Simulation summary

formula  space group  functional  average electron effective mass [m_0]
rhombohedral YNaOS  R-3m  GGA-PBEsol  0.41
orthorhombic HfSnGe2O8  Cmmm  DFT-LDA  0.30